First-principles data

According to CHGNet 0.3.0 (machine-learned potential), NaYAsBr (No. 123) (-2% biaxial strain parallel to (001)) has an energy relative to the unstrained cell of 7.468 meV/atom and a mean in-plane stress, positive in tension of -2.450 GPa. According to SevenNet-l3i5 (machine-learned potential), PdTiN2 (No. 194) (remark: doubtful: it relaxed to a cell whose proportions differ from the given one's by over 8%) has an energy of formation of -0.24 eV per atom. At the PBEsol+D3(BJ) level, BiSbTe3 (No. 71) (remark: doubtful: it includes the strain energy of another functional's geometry) shows an energy of formation of 0.00 eV per atom. At the PBEsol level, ScNbSi2 (No. 31) (biaxially strained by +2.4% in the (010) plane, cell otherwise fixed) shows a mean distance to the nearest neighbour of 2.561 Å, a shortest distance from Si to its first shell of neighbours of 2.454 Å and a longest distance from Si to its first shell of neighbours of 2.965 Å. At the r2SCAN+rVV10 level, a free-standing 2D crystal of MoSSe (remark: doubtful) shows an electron affinity of 4.56 eV. At the WC level, NbMoS3 (P21/m) (+1.5% shear strain between [001] and [010]) shows a calculated band gap of 0.00 eV. At the revPBE level, a free-standing 2D crystal of WTaS4 shows a work function of 5.74 eV. According to PBE, ordered Sn0.5Ge0.5O2 (No. 65) (+1.5% strain along the [010] axis, no transverse cell relaxation) has a lowest optical phonon at the zone centre (negative if imaginary) of 123.3 cm⁻¹.